| compound | symmetry | case | experiment | functional | result |
|---|---|---|---|---|---|
| BiSb₃S₆ | R3m | - | - | PBE+D3(BJ) | crystal density 5.298 g/cm³; average nearest-neighbor distance ⟨dNN⟩ 2.722 angstrom; length of lattice vector a 3.914 angstrom; lattice constant c 54.33 angstrom; mean distance between the S site and its first-shell neighbors 2.789 angstrom |
| SnZnO2 | P4/nmm | - | - | rev-vdW-DF2 | crystal density 5.251 g/cm³; average nearest-neighbor distance ⟨dNN⟩ 2.141 angstrom; length of lattice vector a 3.942 angstrom; lattice constant c 8.795 angstrom; avg. NN distance at the Zn site (4 neighbors) 2.012 angstrom |
| BiTlCs₂Br₆ | P4/mmm | P4/mmm order with 33% unlike pairs | - | DFT (PBE) | crystal density 4.407 g/cm³; average nearest-neighbor distance ⟨dNN⟩ 3.129 angstrom |
| CoZrSi₂ | Pmn2₁ | - | - | DFT (PBE) | crystal density 5.988 g/cm³; average nearest-neighbor distance ⟨dNN⟩ 2.439 angstrom; length of lattice vector a 3.831 angstrom; b-axis length 5.759 angstrom; lattice constant c 5.187 angstrom; avg. NN distance at the Co site (7 neighbors) 2.440 angstrom |
| NiAs₂ | Fm-3m | +0.5% uniaxial strain along [110] | unstrained NiAs2 (rammelsbergite, Pnnm): density = 7.1 g/cm³ (specific gravity) | DFT (PBEsol) | crystal density 7.159 g/cm³; average nearest-neighbor distance ⟨dNN⟩ 2.499 angstrom; min. Ni–1NN distance 2.499 angstrom; maximum first-shell bond length around nickel 2.510 angstrom; average transverse strain -0.193 % |
| Pb₄AuNi | I422 | - | - | DFT (PBE) | crystal density 12.17 g/cm³; average nearest-neighbor distance ⟨dNN⟩ 2.986 angstrom; length of lattice vector a 7.212 angstrom; lattice constant c 5.688 angstrom; avg. NN distance at the Ni site (10 neighbors) 3.014 angstrom |
| BiSbTe₃ | Pnma | - | - | DFT (PBEsol) | crystal density 7.282 g/cm³; average nearest-neighbor distance ⟨dNN⟩ 2.939 angstrom; length of lattice vector a 12.49 angstrom; b-axis length 4.272 angstrom; lattice constant c 12.20 angstrom; mean distance between the Te site and its first-shell neighbors 3.017 angstrom |
| Ta2VN3 | R32 | - | - | DFT-LDA | crystal density 12.91 g/cm³; average nearest-neighbor distance ⟨dNN⟩ 2.140 angstrom; length of lattice vector a 4.936 angstrom; lattice constant c 8.320 angstrom; avg. NN distance at the V site (6 neighbors) 2.151 angstrom |
| ordered Ti₀.₅Hf₀.₅CoSi | P2₁/m | - | - | DFT (PBE) | crystal density 8.056 g/cm³; average nearest-neighbor distance ⟨dNN⟩ 2.417 angstrom; length of lattice vector a 6.248 angstrom; b-axis length 3.774 angstrom; lattice constant c 7.000 angstrom; angle between the a and c axes of the conventional cell 90.67 ° |
| YHfN2 | P4/mmm | - | - | DFT (PBEsol) | crystal density 9.733 g/cm³; average nearest-neighbor distance ⟨dNN⟩ 2.323 angstrom; length of lattice vector a 3.293 angstrom; lattice constant c 4.647 angstrom; avg. NN distance at the Y site (6 neighbors) 2.327 angstrom |
| zinc blende InP | F-43m | +3% biaxial strain in the (001) plane | unstrained InP (F-43m): density = 4.787 g/cm³ (300 K) | DFT (PBEsol) | crystal density 4.675 g/cm³; average nearest-neighbor distance ⟨dNN⟩ 2.564 angstrom; min. P–1NN distance 2.564 angstrom; maximum first-shell bond length around phosphorus 2.564 angstrom; strain perpendicular to the (001) plane -3.454 % |
| paraelectric hexagonal YMnO3 | P63/mmc | - | YMnO3 (hexagonal, P63cm): density = 5.14 g/cm³ (single crystal) | DFT (PBE) | crystal density 4.999 g/cm³; average nearest-neighbor distance ⟨dNN⟩ 1.999 angstrom; length of lattice vector a 3.606 angstrom; lattice constant c 11.32 angstrom; avg. NN distance at the Mn site (5 neighbors) 1.999 angstrom |
| spinel In₂FeS₄ | - | +2.4% uniaxial strain along [001] | unstrained In2FeS4 (indite, Fd-3m): density = 4.67 g/cm³ | DFT (PBEsol) | crystal density 4.714 g/cm³; average nearest-neighbor distance ⟨dNN⟩ 2.381 angstrom; min. Fe–1NN distance 2.289 angstrom; maximum first-shell bond length around iron 2.289 angstrom; average transverse strain -0.825 % |
| Ni4PdCuSn2 | R-3m | - | - | DFT (PBE) | crystal density 9.628 g/cm³; average nearest-neighbor distance ⟨dNN⟩ 2.559 angstrom; length of lattice vector a 4.274 angstrom; lattice constant c 21.00 angstrom; avg. NN distance at the Pd site (14 neighbors) 2.812 angstrom |
| ZnOsYLu | F-43m | - | - | DFT (PBEsol) | crystal density 11.12 g/cm³; average nearest-neighbor distance ⟨dNN⟩ 2.931 angstrom; length of lattice vector a 6.770 angstrom; avg. NN distance at the Zn site (8 neighbors) 2.931 angstrom |
| ordered KTa₀.₅Nb₀.₅O₃ | Fm-3m | -2.4% biaxial strain in the (001) plane | - | DFT (PBE) | crystal density 5.937 g/cm³; average nearest-neighbor distance ⟨dNN⟩ 2.136 angstrom; min. K–1NN distance 2.777 angstrom; maximum first-shell bond length around potassium 2.825 angstrom; strain perpendicular to the (001) plane 0.959 % |